First-principles data

- Ta3NbB4 in Pm-3m: RPA@r²SCAN energy of mixing ΔE_mix (reference states: TaB and NbB, both in space group Fm-3m) -6.441 meV atom⁻¹
- ordered Ta0.25Nb0.75B in No. 221: RPA@r²SCAN energy of mixing ΔE_mix (reference states: TaB and NbB, both in space group Fm-3m) -5.512 meV atom⁻¹